Formula  Case  Method  Remark  ¹⁷O C_Q [MHz]  η_Q
InGaZnO₄ in a low-density amorphous state at 4.75 g/cm³  O atom (bonded to 3 In; 3.05 Å from the defect) at an O vacancy holding one H (charge +1; as H on metal; the missing O was bonded to 3 In; nearest metals In at 2.0 Å, In at 2.2 Å, In at 2.3 Å, Ga at 3.2 Å and Zn at 3.6 Å)  r2SCAN meta-GGA  such values missed their lab check; a learned potential made the glass  5.80  0.08